First-principles data

1. Ca-Ta co-doped wurtzite AlN with 4.17% Ca and 2.08% Ta on the cation sites, stress-free, Al45Ca2TaN48 SQS supercell, one configuration: r²SCAN+rVV10 density 3.476 g/cm³, effective polar phonon frequency (perpendicular to c) 653 cm-1, effective polar phonon frequency (along c) 591 cm-1
2. tetragonal (P42/nmc) phase of HfO2 doped with Gd on 6.25% of cation sites, with 1.56% of the O sites vacant for charge compensation, epitaxially strained to the (111) plane of the polar phase at -1% biaxial strain, in its own lowest-energy orientation, single Hf30Gd2O63 SQS: r²SCAN+rVV10 (remark: the tetragonal cell is distorted, and is tetragonal only on average) density 10.379 g/cm³, effective polar phonon frequency 243 cm-1